hexagonal Ta$_6$Sn$_3$C$_4$ in No. 187
functional: r²SCAN
ρ$_{calc}$: 12.17 g/cm³
E$_{hull}$ (compound itself excluded from the hull): 134 meV atom⁻¹
E$_{coh}$: 7.18 eV per atom
DOS(E$_F$): 0.30 per eV per atom

orthorhombic Ir$_2$Zn$_2$Sb (001) in No. 54
functional: r²SCAN
remark: perhaps lowered by a distortion
surface energy: 1.2 J m-2

tetragonal HfNbSi$_2$SbS in No. 129
functional: r²SCAN
magnetic moment per atom: 0.0 Bohr magnetons per atom

trigonal NiAuIn$_3$ in No. 156
functional: r2SCAN+rVV10
magnetic moment per atom: 0.0 Bohr magnetons per atom

GaThTe3 in R-3
functional: r2SCAN+rVV10
bulk elastic modulus: 23 GPa

tetragonal Ba$_2$LaV$_2$O$_7$ in No. 139
functional: r²SCAN
magnetic moment per atom: 0.0 Bohr magnetons per atom

Zr25O30SeS19 in C2
functional: HSE
magnetic moment per atom: 0.0 Bohr magnetons per atom

tetragonal Li$_3$Zn$_4$SbS$_8$ (111) in No. 81
functional: r²SCAN
surface energy: 0.5 J m-2

rhombohedral Zr$_{15}$WO$_9$N$_{16}$ (40$\bar{4}$1) in No. 146
functional: GGA-PBEsol
surface energy: 1.2 J m-2

Sc16Al5N12 in Pmma
functional: r²SCAN
formation energy per atom: -1.7 eV per atom

Tl3PaF8 in Pm-3m
functional: PBE0
atomic volume: 20 Å³/atom

CaMo3S4 in P-1
functional: r2SCAN+rVV10
atomic volume: 19 Å³/atom

orthorhombic YCu$_8$ in No. 71
functional: r²SCAN
bulk elastic modulus: 132 GPa

orthorhombic Sc$_2$ZrGe$_3$ in No. 63
functional: r²SCAN
ρ$_{calc}$: 5.83 g/cm³
E$_{hull}$ (compound itself excluded from the hull): 0 meV atom⁻¹
E$_{coh}$: 5.12 eV per atom
DOS(E$_F$): 0.35 per eV per atom

Ca2SnON2 in P-3m1, Al on Sn's site
functional: the study of a defect (r2SCAN+rVV10, against HSE06's band edges)
E$_f$(defect) at E$_F$ = (E$_V$ + E$_C$)/2 for the most favorable chemical potentials: 1.44 eV

Ta$_2$AlC MAX phase in No. 194
functional: r²SCAN
formation energy per atom: -0.6 eV per atom

CaFe2O4 in Pnma
functional: r2SCAN+U
shear modulus of elasticity: 96 GPa
tensile modulus: 245 GPa

monoclinic K$_3$NaRu$_2$O$_8$ (001) in No. 15
functional: r²SCAN
E$_{ads}$(H) on an anion: -0.36 eV

chalcopyrite BeSiAs$_2$
functional: r2SCAN+rVV10
formation energy per atom: -0.3 eV per atom

tetragonal Rb$_7$Cu$_5$Nb$_4$O$_4$Te$_{12}$ in No. 132
functional: r²SCAN
ρ$_{calc}$: 4.37 g/cm³
E$_{hull}$ (compound itself excluded from the hull): 87 meV atom⁻¹
E$_{coh}$: 3.84 eV per atom

Li2Ag4Ca3Mg3F18 in P4/mbm
functional: HSE
calculated lowest direct bandgap: 4.34 eV

Bi3In3O2F14 in Pc
functional: r2SCAN+rVV10
atomic volume: 13 Å³/atom

triclinic Ba$_7$Sr$_6$Hg(O$_2$)$_{14}$ in No. 2, gap: HSE06, wavelength: 589, thickness: 500
functional: r2SCAN with independent particles and HSE06's gap, at long wavelengths
index of refraction n(λ → ∞) at the independent-particle level: 1.82
static birefringence Δn (IPA): 0.149

orthorhombic HgTe in No. 51
functional: r²SCAN
magnetic moment per atom: 0.0 Bohr magnetons per atom

orthorhombic AlNbI$_8$ in No. 63, $\mathrm{H_{i}}$
functional: the study of a defect (r2SCAN+rVV10, against HSE06's band edges, with one trapped carrier's self-interaction removed)
E$_f$(defect) at E$_F$ = (E$_V$ + E$_C$)/2 for the most favorable chemical potentials: 1.16 eV

monoclinic Ba$_4$Sb$_2$Te in No. 9
functional: HSE
calculated lowest direct bandgap: 1.55 eV
calculated E$_g$^SOC: 1.36 eV

rhombohedral LaMgSiPS$_6$ in No. 146
functional: r2SCAN+U, at the ground state's structure
estimated energy of the trivalent cerium 5d state below the bottom of the conduction band: 0.24 eV

tetragonal LiCaCd(BF$_4$)F$_4$ in No. 119
functional: r²SCAN
atomic volume: 13 Å³/atom

Ag5Fe4Ga3Se12 in P1
functional: r²SCAN
magnetic moment per atom: 0.0 Bohr magnetons per atom

Ni21OsO22 in P-1
functional: r2SCAN+U
ρ$_{calc}$: 7.25 g/cm³
E$_{hull}$ (compound itself excluded from the hull): 93 meV atom⁻¹

monoclinic Bi$_4$CrWO$_{12}$ in No. 5
functional: r2SCAN+U
formation energy per atom: -1.7 eV per atom

triclinic Zr$_3$O$_3$N$_2$ in No. 2
functional: r²SCAN
formation energy per atom: -2.9 eV per atom